We ran r2SCAN meta-GGA on Sc2Mo3Si4 (Pnma) and found that its magnetic moment per atom is 0.0 Bohr magnetons per atom.
When Mg2RuH6 (R-3) is calculated with r²SCAN+rVV10, the magnetic moment per atom is 0.0 Bohr magnetons per atom.
When CdTlSb (P4/nmm) is calculated with r2SCAN meta-GGA, the magnetic moment per atom is 0.0 Bohr magnetons per atom.
We ran r2SCAN meta-GGA on AgP2 (silver diphosphide) (P2_1/c) and found that its magnetic moment per atom is 0.0 Bohr magnetons per atom.
We ran r²SCAN+rVV10 on SrHg2P2 (P-3m1) and found that its magnetic moment per atom is 0.0 Bohr magnetons per atom.
When LaCuSn (P6_3mc) is calculated with GGA-PBEsol, the magnetic moment per atom is 0.0 Bohr magnetons per atom.
When NiCr2Se2S2 (Imma) is calculated with r2SCAN meta-GGA, the magnetic moment per atom is 0.6 Bohr magnetons per atom.
We ran r2SCAN meta-GGA on Sr2AlSbO6 (I4/m) and found that its magnetic moment per atom is 0.0 Bohr magnetons per atom.